Simulation summary

| crystal | symmetry | system | method | result |
|---|---|---|---|---|
| Br6Cs2Ti | Fm-3m | - | r2SCAN+rVV10 | calculated Kane energy EP of the lowest direct interband transition 0.00 eV; calculated absorption onset relative to the band gap 0.22 eV |
| α-KTe | - | - | DFT (r2SCAN) | calculated Kane energy EP of the lowest direct interband transition 0.05 eV |
| AgBaLuSe3 | Cmcm | - | r2SCAN+rVV10 | calculated Kane energy EP of the lowest direct interband transition 0.13 eV; calculated absorption onset relative to the band gap 0.50 eV |
| CsIO3 | R3m | gap: HSE06, wavelength: 589, thickness: 500 | r2SCAN+rVV10 | calculated Kane energy EP of the lowest direct interband transition 3.62 eV |